MnRh3Al2 (P4/mmm) by PBEsol+DMFT (remark: not the ground state) => largest long-lived d-shell local moment in the paramagnetic state 3.921 μB, max. d-shell μ_inst 4.030 μB
Se6 Ta1 Ti1 Zr1 (P3m1), -3% isotropic strain within the (0001) plane by PBEsol+DMFT => largest long-lived d-shell local moment in the paramagnetic state 0.060 μB, max. d-shell μ_inst 1.480 μB, quasiparticle mass renormalisation 1.030